Compound  Space group  System  experiment  Method  Result
anatase TiO2  I41/amd  +2% biaxial strain in the (001) plane, other dimensions held  unstrained TiO2 (anatase, I41/amd): band gap 3.18 eV  B3LYP  calculated energy gap 3.85 eV
PdTl2F6  P-3m1  -  -  DFT-PBEsol  E_form -1.59 eV per atom
ScInTe2  R-3m  -  -  DFT (LDA)  average DOS within approximately ±0.2 eV of the Fermi level 0.243 states/eV per atom; average band velocity magnitude at E_F 2.630 10⁵ m/s
wolframite-type GaTaO4  P2/c  -  -  DFT-PBEsol  bulk modulus B 212 GPa